{"compound": "Ag2Al2SeS3", "space_group": "C2", "method": "r2SCAN", "remark": "doubtful", "hole eff. mass (directional harmonic avg.) [m₀]": 1.159}
{"compound": "MoBr6", "space_group": "P-31m", "method": "HISS", "calculated band gap [eV]": 0.98}